Computed values

MnV4Se8 (space group F-43m), (100) surface, ending in 2 Se over 2 Se and 2 V, from the bulk band edges / DFT-r2SCAN / E<sub>vac</sub> − E<sub>CBM</sub>: 5.15 eV
AsTeSe (space group C2/m), (51-2) surface, ending in As (out of AsTeSe) over TeSe (out of AsTeSe) and AsTeSe, from the bulk band edges / DFT-HSE06 / E<sub>vac</sub> − E<sub>CBM</sub>: 4.09 eV